transition-state theory on optB88-vdW//r2SCAN+rVV10 predicts that the reaction PhSH → SPh* + H* (by S-H scission, opening one of the surface's Si-O bonds; PhSH = benzenethiol) on methylated amorphous SiO2 as a model for SiOCH, with 2.8 Si–CH3 nm⁻² and 1.4 OH nm⁻² (lateral cell area 1.45 nm², under 10 Pa of gas) (remark: r2SCAN+rVV10 missed its lab check on sticking probabilities; one patch of a glass that a learned potential made; the saddle may be that of another motion; the slab may have a lower form; with estimated vibrations) has a log10[k(250 °C)/s⁻¹] for the adsorbed precursor state reacting of -9.9.